r²SCAN molecular dynamics gives the recoil ejection of N from the surface of pristine Mo(100) after an uptake of 10.1 N atoms nm⁻² (outermost N atom with 5 N-Mo bonds to the surface, 7.976 eV recoil along the outward surface normal, 0.79 nm² cell, 0 K, single trajectory) a sphere-integrated magnetic moment on the N after 5.26 fs of 0.00 μ_B, a sphere-integrated magnetic moment on the N after 11.23 fs of 0.01 μ_B, a sphere-integrated magnetic moment on the N after 17.38 fs of 0.67 μ_B, a sphere-integrated magnetic moment on the N after 27.39 fs of 1.38 μ_B, a sphere-integrated magnetic moment on the N after 43.31 fs of 1.65 μ_B and a sphere-integrated magnetic moment on the N after 62.54 fs of 1.77 μ_B.